Ca6Mg2N (space group No. 225) by BEEF-vdW => ΔEf -0.31 eV atom⁻¹
MnFeGe2 (space group P4/mmm), -1.5% biaxial strain in the (100) plane by GGA-PBEsol => magnetic moment 0.16 Bohr magnetons per atom